Computed values

Compound, Symmetry, System, Method, Remark, Result
amorphous In-Ga mixed oxide with a molar In-to-Ga ratio of 3:1, -, "O atom (neighbours In at 2.03 Å (which has 6 O), In at 2.09 Å (5 O), In at 2.16 Å (6 O)), defect-free, quenched sample 7, 1 eV broadening, energy scale calibrated to ZnO's measured peak", r²SCAN with a full core hole, not checked against measurements; a learned potential made the glass, "σ_peak (O K-edge absorption, 1st of 3 peaks) 1.13 Mb; O K-edge XANES peak height (absolute cross section, 2nd of 3 peaks) 0.75 Mb; peak absorption cross section σ_peak at the oxygen K edge (3rd peak out of 3) 0.44 Mb"
a bilayer of PtSSe (Se-Pt-S from the bottom) on SnS2 in AbC BcA stacking, -, "sites lettered from the bottom, anions in capitals, strained to a common lattice", optB86b-vdW, not checked against measurements, electrostatic potential of the top vacuum region relative to the bottom one -658.2 mV; wavenumber of the rigid-layer shear mode 18.7 cm⁻¹; ω_LBM (rigid layers) 31.1 cm⁻¹
HfO₄Si, "I4₁/amd, tetragonal", "complex formed by La incorporated on the Hf sublattice and La incorporated on the Hf sublattice (LaHf–LaHf), charge -1, spin 1/2, about C2h symmetry, nucleus: O with 1 Si at 1.61 Å and 2 La at 2.33 to 2.38 Å, with the most spin, mean of 2 alike", HSE, "the sign means little, as η is near 1", electric quadrupole interaction constant eQV_zz/h of O-17 -4.41 MHz; η_EFG 0.94
"t-Hf₀.₅Zr₀.₅O₂ (110) slab in vacuum (P42/nmc, 7 cation layers)", -, "indexed on a 3.6 × 3.6 × 5.2 Å cell, Hf and Zr in alternate planes, bare", PBEsol on r²SCAN+rVV10 geometries, "not checked against measurements; the film left that phase as it relaxed, and what it became depends on the search", absolute difference in E_vac between the top and bottom surfaces 0.05 eV
bare Al(111), -, "surface Al atom (bonded to H and 9 Al; 0.2 Å above the adsorbate-free surface's top heavy atom) beside the adsorbed product of the step N2H4 → NHNH2* + H* (N2H4 dissociates at a bond to H), coverage 0.91 per nm²", RPBE ΔSCF on r²SCAN+rVV10 geometries, "its lab check passed, but had no case like this; the product may have lower forms", "Al 2p3/2 core-level binding energy (CLBE, Fermi-level reference, aligned to one measured peak) 72.65 eV; Al 2p3/2 CLS relative to the substrate component 0.01 eV"
individual Pd atom on the (100) surface of Rh, -, -, GGA-PBEsol, the same calculation in r2SCAN+rVV10 missed its lab check on barriers, activation energy for adatom hopping along the easiest direction 0.826 eV
zinc-blende GaAs, F-43m, "Mg on Ga's site next to a vacancy of As, in its lowest form at each charge", DD-r²SCAN, the spin is unsure, "lowest principal value of the elastic dipole tensor for q = -2, E_F = E_VBM (positive = expansive) -14.9 eV; intermediate principal value of the elastic dipole tensor (positive = expansive) for charge state -2, Fermi level at the VBM -12.1 eV; largest eigenvalue of the defect force-dipole tensor at charge -2, with the Fermi level at the valence band edge (positive when the defect expands the lattice) 0.2 eV"
zinc-blende Si₀.₅Ge₀.₅, -, "complex formed by B incorporated on the Ge sublattice and a vacant Si site (BGe–VSi), an ordered alloy, charge -1, C3v symmetry, local vibrational mode: the 2nd highest of 3, in a phonon gap", r²SCAN, "its lab check passed, but had no case like this; the ground state's spin is unsure; a nearby empty level may soften the modes too much; another spin is lower in r2SCAN", "ν_harm 284 cm⁻¹; ω_harm (64-site cell, 1 k-point) 285 cm⁻¹; harmonic wavenumber ν̃ after ¹¹B → ¹⁰B isotope substitution of the defect boron atom 289 cm⁻¹"
AlAs, "F-43m, cubic", "As-core 30° Shockley partial with As on the Al site,, Burgers vector 1/6⟨112⟩, line along ⟨110⟩, glide plane (111), core structure: glide set, with its core atoms paired along the line, one defect per 16.1 Å of line", r²SCAN, -, "distance between As and its closest neighboring atom at the core, charge 0 2.55 Å; q_Löwdin(As) at the dislocation core, defect charge q = 0 0.20 e; core-centre distance of the minimum-energy site, charge 0 2.2 Å; excess Voronoi volume, in the undecorated dislocation core, of the lowest-energy site for defect charge 0 7.2 %"
amorphous In-Ga-Zn oxide (In:Ga:Zn = 2:2:1), -, "O atom (bonded to 2 In and 1 Ga; 3.06 Å from the defect) at interstitial H (charge +1; as a hydroxyl; nearest metals In at 2.7 Å, Zn at 2.9 Å, In at 3.0 Å, Zn at 3.0 Å and In at 3.0 Å)", LAK on r²SCAN geometries, such values missed their lab check; a learned potential made the glass; includes a lasting rearrangement of the glass, electric quadrupole coupling constant C_Q of the O-17 nucleus 4.61 MHz
bare monoclinic ZrO2(001), -, "surface Zr atom (bonded to 6 O, and to O of the adsorbate; 1.1 Å below the adsorbate-free surface's top heavy atom) beside reacted MeOH (split into CH3O (on Zr) and H (on O)), coverage 0.93 per nm²", r²SCAN on r²SCAN+rVV10 geometries, "the surface is metastable, as it has a lower form; other products may be lower", "Q_Bader of Zr (ground state) 2.66 e; net Bader charge of the core-ionized zirconium atom, core-hole charge included 2.70 e"
gaseous SiHFI2, -, name: fluorodiiodosilane, binary-encounter-Bethe (BEB) theory on G0W0 levels//ωB97X-D3(BJ), this method missed its lab check, maximum of the total ionization cross section σ_ion(E) for electron collisions 14.5 Å²
amorphous In-Ga mixed oxide with a molar In-to-Ga ratio of 1:5, -, "O atom (bonded to 2 In and 1 Ga; 2.81 Å from the defect) at an O vacancy holding one H (charge -1; as H on metal; the missing O was bonded to 3 Ga; nearest metals Ga at 2.0 Å, Ga at 2.2 Å, Ga at 2.2 Å, Ga at 3.4 Å and In at 3.5 Å)", r²SCAN, "such values missed their lab check; a learned potential made the glass; it may ionize in a larger cell; metals trap two of the electrons, and in HSE06 such forms are almost never as stable as charge +1", electric quadrupole coupling constant C_Q of the O-17 nucleus 5.33 MHz; quadrupolar asymmetry 0.68
bixbyite In₂O₃, "Ia-3, cubic", "complex formed by Mo incorporated on the In sublattice and F in an interstitial position (Mo_In–Fᵢ), charge +1, spin 1/2, on the In site with 6 O at a mean 2.19 Å, about C1 symmetry, nucleus: In with 6 O at 2.12 to 2.25 Å, 3.37 Å from the atom with the most spin", r²SCAN on HSE06 geometries, the isotropic part lacks core polarization, indium-115 isotropic HFC constant 127 MHz; ¹¹⁵In anisotropic HF coupling A_aniso (A∥ = A_iso + 2A_aniso) 2.35 MHz
gaseous AlHF, -, name: fluorohydridoaluminium, binary-encounter-Bethe (BEB) theory on G0W0 levels//ωB97X-D3(BJ), not checked against measurements, total electron-impact ionization cross section at 70 eV 4.61 Å²; total electron-impact ionization cross section at 100 eV 4.47 Å²; total electron-impact ionization cross section at 200 eV 3.59 Å²; total electron-impact ionization cross section at 500 eV 2.15 Å²; total electron-impact ionization cross section at 1000 eV 1.32 Å²
the aqueous cleavage of the Sn-O bond of Sn(OH)3-OSn(OH)3 (a cluster model of SnO2) by HF2⁻, -, "3 further explicit waters, etchant at 1 mol/L, a path on which the metal first binds the new group", r²SCAN-D4/SMD//B3LYP-D4, "this method missed its lab check; the metal has fewer neighbors than in many solids, so may react far more easily than its film; the metal may hold too few waters; ωB97M-V's barriers on metals are below measured ones; forms with a further bridge, which can be much lower, were left out", "free energy of activation ΔG_act (25 °C, max. rise from reactants or any prior minimum) 56.5 kJ mol⁻¹; log10(k_Eyring/s⁻¹) per bond at 25 °C with 1 mol/L etchant 2.9"